Simulation summary

Crystal & Space group & Functional & Density of Tm d states at the Fermi level [per eV per Tm atom] \\
\hline
TmMg3 & P63/mmc & DFT-r2SCAN & 2.16 \\